{"compound": "amorphous InGaZnO4 with a low mass density of 5.53 g cm⁻³", "system": "O atom (neighbours Zn at 1.98 Å (which has 4 O), Zn at 2.04 Å (3 O), In at 2.13 Å (4 O), In at 2.28 Å (5 O); 3.39 Å from the defect) at an O vacancy (charge +1; the missing O was bonded to 1 Ga and 2 Zn; nearest metals Ga at 1.6 Å, Zn at 1.9 Å, Ga at 3.0 Å, Zn at 3.2 Å and Ga at 3.7 Å)", "method": "r2SCAN", "remark": "a learned potential made the glass; this form is never the stable one in HSE06", "spin-up minus spin-down s-electron count in the atomic PAW sphere [electrons]": 0.006, "p contribution to the atom's net spin in its projector augmented-wave (PAW) sphere [electrons]": 0.052}